DFT results

Cd2Mg2SeTe3 (P3m1); GGA-PBEsol; calculated E_gap 1.2 eV
In5P2Sb3 (Imm2, no. 44); CAM-B3LYP; calculated E_gap 2.6 eV
VMo2Si3C6 (P3m1, no. 156), +2% axial strain in the [1-100] direction; HSE; calculated E_gap 0.0 eV
Rb2NaBi (P6_3/mmc, no. 194); r2SCAN+D4; calculated E_gap 0.3 eV
ScInAlN3 (P3m1, no. 156), +2.4% axial strain in the [0001] direction; HSE; calculated E_gap 1.9 eV
MnCo3 (P6_3/mmc, no. 194), biaxially strained by +2% in the (0001) plane, cell otherwise fixed; r2SCAN-L; calculated E_gap 0.0 eV
Ti2CoN2 (I4/mmm, no. 139), in the unit cell of Hf2CoN2; HSE; calculated E_gap 0.0 eV
MgZnS2 (Pmc2_1, no. 26), -3.6% axial strain along [010] at fixed cross-section; TASK; calculated E_gap 4.4 eV
Hf2ZrS4Se2 (P-3m1, no. 164); rev-vdW-DF2; calculated E_gap 0.0 eV
ScSeCl (Pmmn); r²SCAN; calculated E_gap 1.8 eV
AlInPSb (Pm, no. 6), in the unit cell of AlGaPSb; GGA-PBEsol; calculated E_gap 0.2 eV
Cr2Fe (Cmcm, no. 63); AM05; calculated E_gap 0.0 eV